DFT results

Q: What does AM05 give for Cs4I3Br [Im-3m]?
A: The hole mass (harmonic mean over directions) is 0.931 m_e, the shear modulus (Hill average) is 7.39 GPa, the Young's modulus (Hill average) is 18.36 GPa, the highest zone-centre vibration of the computed cell is 68.14 cm⁻¹, the energy of mixing from CsBr and CsI in the Pm-3m structure is 10.64 meV/atom and the Poisson's ratio (Hill average) is 0.242.

Q: What does PBE give for the (100) surface of RhO2 [P42/mnm] (11.2 Å film)?
A: The work function is 6.36 eV.

Task: estimate the PBE result for ScIn2N3 [Cc].
Answer: mean distance from In to its 4 nearest neighbours 2.189 Å

Q: What does PBE give for the (1 0 0) face of IrPdSi2 [Pmn21] (3.5 Å thick film) (remark: doubtful: it includes the strain energy of another functional's geometry)?
A: The surface energy is 1.43 J/m².

Q: What does vdW-DF-C09 give for the (11-20) surface of Ga2Al3P4As [R3m] (7.8 Å film)?
A: The ionization potential is 5.41 eV.

Q: What does r2SCAN give for neutral V_N (next to 4 Ga) in Ga2AlN3 [P63mc] (relative to the pure elements, supercell of 48 atoms) (remark: doubtful: it includes the strain energy of another functional's geometry)?
A: The formation energy is 4.05 eV.

Q: What does PET-OMat-S (machine-learned potential) give for the (1 0 0) face of YIrCoSi2 [I-4m2] (7.9 Å thick film)?
A: The surface energy is 2.00 J/m².

Q: What does PBEsol give for the (1 1 0) face of MoSi2-type TaNi2 (6.7 Å thick film)?
A: The theoretical band gap is 0.00 eV.